Calculated properties

r²SCAN predicts that Fe5N (space group I4/m) has a heat of formation of 0.01 eV/atom.